BiScNa$_2$Se$_2$S$_2$ (P2/m) was studied in DFT (r2SCAN), where its harmonic average of the effective mass of holes over crystal directions equals 0.443 m₀ and its median optical transition energy equals 4.599 eV.